Calculated properties

Within DFT (PBEsol), the neutral Zn vacancy (6-fold site) in Ti3Zn3N (Fd-3m, cubic) (28-atom supercell, referenced to the pure elements) is found to have a defect formation enthalpy ΔHf of 1.7 eV.